DFT results

crystal	space group	case	method	remark	result
tetragonal PdAg₈(100)	I4/mmm	slab thickness = 8.6 Å	DFT (PBEsol)	-	average DOS within approximately ±0.2 eV of the Fermi level 0.335 states/eV per atom
orthorhombic La₃Al₃Si(010)	Imm2	slab thickness = 4.4 Å	DFT (PBEsol)	-	average DOS within approximately ±0.2 eV of the Fermi level 0.883 states/eV per atom
orthorhombic NiSi	Pmmn	-	DFT-LDA	-	average DOS within approximately ±0.2 eV of the Fermi level 0.275 states/eV per atom; ⟨v_F⟩ 5.894 10⁵ m/s
hexagonal TaMo₃C₂N₂	P6̄m2	-	DFT (PBEsol)	-	average DOS within approximately ±0.2 eV of the Fermi level 0.245 states/eV per atom; VRH shear modulus G 269.7 GPa; modulus of elasticity (Hill average) 650.0 GPa; stiffness matrix element C11 670.4 GPa; stiffness matrix element C12 179.8 GPa; stiffness matrix element C13 192.2 GPa
Mg2ScPd2	P-3m1	(10-10) surface, 11.7 Å film	TM	-	average DOS within approximately ±0.2 eV of the Fermi level 0.489 states/eV per atom
monoclinic PdTeSe(010)	P2₁/m	slab thickness = 5.9 Å	HLE17	-	average DOS within approximately ±0.2 eV of the Fermi level 0.410 states/eV per atom
Pd4Au3	Immm	-	r2SCAN meta-GGA	-	average DOS within approximately ±0.2 eV of the Fermi level 1.041 states/eV per atom
Fe2Pt3	Fdd2	(100) surface, 9.2 Å film	DFT (PBEsol)	-	average DOS within approximately ±0.2 eV of the Fermi level 0.910 states/eV per atom; spin polarization P close to the Fermi level -48.42 %; maximum site-projected spin moment 3.108 μB
rhombohedral Ag₂CuAl₂(112̄0)	R3m	slab thickness = 5.7 Å	DFT (PBEsol)	-	average DOS within approximately ±0.2 eV of the Fermi level 0.271 states/eV per atom
monoclinic TiMoSe₄	C2/m	nanosheet, 2 ML	r2SCAN+D3(BJ)	-	average DOS within approximately ±0.2 eV of the Fermi level 0.548 states/eV per atom
orthorhombic BaBi₅(100)	Immm	slab thickness = 5.1 Å	DFT (PBEsol)	doubtful	average DOS within approximately ±0.2 eV of the Fermi level 0.401 states/eV per atom
hexagonal SnAs(101̄0)	P6₃/mmc	slab thickness = 3.4 Å	PBEsol+D3(BJ)	-	average DOS within approximately ±0.2 eV of the Fermi level 0.579 states/eV per atom
orthorhombic Hf₃Rh₂CuGaAl₂(010)	Amm2	slab thickness = 6.2 Å	HSE06 hybrid DFT	doubtful	average DOS within approximately ±0.2 eV of the Fermi level 0.644 states/eV per atom
tetragonal AgCu₅Zn₄(101)	P4/mmm	slab thickness = 8.6 Å	HSE12s	doubtful: the k-mesh, or the interpolation on it, may be too coarse	average DOS within approximately ±0.2 eV of the Fermi level 0.226 states/eV per atom
tetragonal Co₈Ga	I4/mmm	-	HISS	-	average DOS within approximately ±0.2 eV of the Fermi level 0.307 states/eV per atom; spin polarization P close to the Fermi level -33.27 %; maximum site-projected spin moment 1.843 μB
monoclinic Ca₂Pd₂Ga(100)	C2/c	slab thickness = 4.8 Å	r2SCAN meta-GGA	doubtful	average DOS within approximately ±0.2 eV of the Fermi level 0.555 states/eV per atom
YTe2	-	(100) film, about 11 Å thick	DFT (PBEsol)	doubtful	average DOS within approximately ±0.2 eV of the Fermi level 0.395 states/eV per atom
tetragonal Au₈Sb(100)	I4/mmm	slab thickness = 8.9 Å	MS0	doubtful	average DOS within approximately ±0.2 eV of the Fermi level 0.360 states/eV per atom
tetragonal CaNi₄Si₂(001)	P4₂/mnm	slab thickness = 7.2 Å	r2SCAN meta-GGA	-	average DOS within approximately ±0.2 eV of the Fermi level 0.582 states/eV per atom
orthorhombic TiCo(100)	Pnma	slab thickness = 10.4 Å	DFT (PBEsol)	-	average DOS within approximately ±0.2 eV of the Fermi level 0.841 states/eV per atom
tetragonal ZrTi₄Co(110)	P4/mmm	slab thickness = 8.3 Å	DFT-LDA	-	average DOS within approximately ±0.2 eV of the Fermi level 1.283 states/eV per atom; maximum site-projected spin moment 0.002 μB
cubic ZrB₁₂(001)	Fm3̄m	slab thickness = 7.4 Å	r2SCAN meta-GGA	-	average DOS within approximately ±0.2 eV of the Fermi level 0.222 states/eV per atom
LaNiIn	P-62m	(10-10) surface, 19.2 Å film	DFT (PBEsol)	-	average DOS within approximately ±0.2 eV of the Fermi level 0.861 states/eV per atom
tetragonal Y₃Ge₂	P4/mbm	-	vdW-DF3-opt1	-	average DOS within approximately ±0.2 eV of the Fermi level 0.864 states/eV per atom